- monoclinic molybdenum dioxide (100)/rhombohedral calcium hexafluoroplatinate (011̄2) stack: r²SCAN+rVV10 minimum interfacial distance 2.04 Å, interface dipole potential -1.95 eV
- rock-salt sodium iodide (110)/orthorhombic BaSiN₂(010) heterointerface: r²SCAN+rVV10 with HSE06 band edges valence band offset of the film with respect to the substrate -1.84 eV, conduction band offset of the film with respect to the substrate -1.51 eV
- sillenite bismuth silicon oxide (110)/antifluorite sodium telluride (110) stack: r²SCAN+rVV10 W_sep 0.711 J/m^2, minimum interfacial distance 2.26 Å, interface dipole potential 0.374 eV
- a-Al₂O₃ covered by Rh₃Al: r²SCAN (remark: a learned potential made the glass; this method failed a lab check: effective work function on HfO₂) effective work function 4.53 eV
- P6/mmm ZrB2(0001) on P63mc AlN(11-20), fit 4: r²SCAN+rVV10 with HSE06 band edges (remark: this method failed a lab check: a barrier's change between two metals on one substrate) n-type barrier height 2.32 eV, p-type barrier height 3.32 eV
- cubic boron phosphide (110)/cubic cobalt aluminate (110) stack: r²SCAN+rVV10 W_sep 1.89 J/m^2, minimum interfacial distance 1.44 Å, interface dipole potential 0.504 eV
- cubic barium telluride (100)/rhombohedral Ga₇Te₁₀(011̄2) heterointerface: r²SCAN+rVV10 with HSE06 band edges valence band offset of the film with respect to the substrate -0.358 eV, conduction band offset of the film with respect to the substrate 0.198 eV
- Pm-3m FeCo(110) on Fm-3m MgO(100): r²SCAN+rVV10 with HSE06 band edges (remark: this method failed a lab check: a barrier's change between two metals on one substrate) n-type barrier height 3.20 eV, p-type barrier height 3.50 eV
- indium monoselenide (0001) [P6̄m2]/orthorhombic yttrium fluoride (101) heterointerface: r²SCAN+rVV10 with HSE06 band edges valence band offset of the film with respect to the substrate 4.94 eV, conduction band offset of the film with respect to the substrate -4.27 eV
- cubic cobalt disilicide (110)/CsCl-type TmTl(110) stack: r²SCAN+rVV10 W_sep 3.05 J/m^2, minimum interfacial distance 2.84 Å, work function difference (film minus the substrate) 1.21 eV
- Tl₂Ge₂O₇ (P2₁/c, no. 14): r²SCAN cell volume per atom 13.8 Å³/atom
- trigonal discandium carbide (0001)/titanium disilicide (111) [Fddd] stack: r²SCAN+rVV10 W_sep 2.91 J/m^2, minimum interfacial distance 2.67 Å, work function difference (film minus the substrate) -0.365 eV